Computed values

Crystal & Case & Theory & Remark & Result \\
\hline
oxygen vacancy with 2 incorporated hydrogen atoms near the interface of amorphous HfO$_2$ on amorphous SiO$_2$ & a-SiO$_2$ side of interface 1, d = 5.5 Å & HSE06 & one site in one model; shallow levels aren't counted; the passivant doesn't stay bonded at the defect; its depth differs with its charge & stable charge state at the VBM of amorphous HfO$_2$ 4 e; stable defect charge for the Fermi level at the bottom of the conduction band of amorphous HfO$_2$ 0.00 e \\
an O vacancy with added H near the interface of amorphous HfO2 on amorphous Al2O3 & 0.1 Å into the amorphous Al2O3 from interface 1 & HISS & one site in one model; shallow levels aren't counted; the passivant doesn't stay bonded at the defect; the defect moves or rebonds away from this site; its depth differs with its charge & stable charge state at the VBM of amorphous HfO$_2$ 4 e \\